[DFT (r2SCAN)] LiGaS2 [Pna2_1]: bulk modulus = 47 GPa
[DFT (r2SCAN)] Ca2AgSi3 [Fmmm]: bulk modulus = 68 GPa
[DFT (r2SCAN)] SrCa2GeS4 [P31]: bulk modulus = 50 GPa
[DFT-PBEsol] La3AuN [Cmcm]: bulk modulus = 66 GPa